Computed values

ωB97M-V with measured sublimation enthalpies run on reaction NiCp(NO)(g) + 23/4 O2(g) → Ni(s) + 5 CO2(g) + 1/2 N2(g) + 5/2 H2O(g) (remark: this method missed its lab check) finished: reaction enthalpy at 298 K = -28.92 eV